First-principles data

Within DFT-LDA, PbVCO (space group P3m1) is found to have a total DOS at the Fermi energy of 0.229 states/eV per atom and an average electron speed at the Fermi level of 5.004 10⁵ m/s.

Within DFT-LDA, Sr2ZrRuO6 (space group P4/mmm) is found to have a total DOS at the Fermi energy of 0.453 states/eV per atom, a degree of spin polarisation around EF of 16.37 % and a largest local spin magnetic moment μ_spin of 0.891 μ_B.